Within hybrid DFT (HSE06), LiHgBiF6 (P3) (+0.5% uniaxial strain along [0001]) is found to have a computed smallest direct gap of 5.500 eV.

Within TM, CdMg2O3 (P3m1) is found to have a computed smallest direct gap of 0.961 eV.

K2LaBiS4 (P2/m) was studied in r2SCAN0, where its computed smallest direct gap equals 3.767 eV.

When unstrained ZnS (4H, P63mc) is measured, the band gap is 3.85 eV. Within DFT (r2SCAN), 4H-ZnS (P63mc) (+0.5% uniaxial strain along [0001]) is found to have a computed smallest direct gap of 2.728 eV.

Rb2AuI (P4/mmm) was studied in hybrid DFT (HSE06), where its computed smallest direct gap equals 2.889 eV.

InGaYP3 (P63mc) was studied in DFT (PBEsol), where its computed smallest direct gap equals 0.622 eV.

Within evGW0@r2SCAN, Li2ScTlS2Se2 (P1) (-1.5% uniaxial strain along [010]) is found to have a computed smallest direct gap of 3.529 eV.

Within r2SCAN0, Al3NPAs (Imm2) (-1% uniaxial strain along [010]) is found to have a computed smallest direct gap of 2.056 eV.

Na5BrI4 (I4/mmm) was studied in DFT (r2SCAN), where its computed smallest direct gap equals 4.411 eV.

Within TASK, CdZnTe2 (R3m) (+6.75% shear strain between [1-100] and [0001]) is found to have a computed smallest direct gap of 1.909 eV.

Cd2Mg2S3Se (Pmm2) was studied in evGW0@r2SCAN, where its computed smallest direct gap equals 3.300 eV.

Within RS-DDH, Cs2NaLuI6 (Fm-3m) is found to have a computed smallest direct gap of 5.406 eV.